First-principles data

ZnCaOS (P6₃mc), gap: HSE06, wavelength: 589, thickness: 500 by r2SCAN with independent particles and HSE06's gap → spread of the onset of absorption between polarisations 0.21 eV, absorption coefficient at 589 nm 0.00 per μm, limiting solar efficiency of a film 500 nm thick 0.0 %, electronic permittivity by independent particles 4.35, Abbe number 24.4
Cd₂HgTe₂Se(310) (Cmc2₁) by r2SCAN+rVV10 → surface energy 0.32 J/m2
Zn₂TeSe (P4̄m2) by HSE06+D3 → calculated least direct gap 2.03 eV, calculated band gap with spin-orbit coupling 1.78 eV, density 5.65 g/cm³, energy above competing phases 24 meV/atom; vs observed: ZnSe0.5Te0.5 (alloy, F-43m): band gap = 2.3 eV
In₂GeBi₂ (C2/m) by r2SCAN+rVV10 → formation energy 0.13 eV/atom
FeMn₇ (Im3̄m) by r²SCAN → volume 13.7 Å³/atom
ScI2Br (C2/m) by r2SCAN+rVV10 → net magnetic moment 0.00 μB/atom
NaCaBe₂B₂O₆F (Cc) by HSE → calculated band gap 7.02 eV
KO3 (I4/mcm) by RPA, on the try's structure (remark: too small to rank the orders) → lead of parallel spins by the RPA 1 meV per magnetic atom